{"formula": "RbLaSe2 (rubidium lanthanum selenide)", "sg": "R-3m, No. 166", "case": "(11-20) surface, slab thickness = 13.2 Å", "xc": "r2SCAN+D3(BJ)", "electron affinity χ [eV]": 2.1}
{"formula": "ordered Sn0.8Ge0.2Se2", "sg": "C2/m, No. 12", "case": "atomically thin sheet, N = 2 layers", "xc": "LDA", "electron affinity χ [eV]": 5.6}
{"formula": "In2Ga2BAs5", "sg": "I-4m2, No. 119", "case": "(100) surface, slab thickness = 4.0 Å", "xc": "HISS", "electron affinity χ [eV]": 3.8}
{"formula": "AlB3N2P2", "sg": "Cm, No. 8", "case": "atomically thin sheet, 1 monolayer", "xc": "rSCAN", "remark": "doubtful", "electron affinity χ [eV]": 3.6}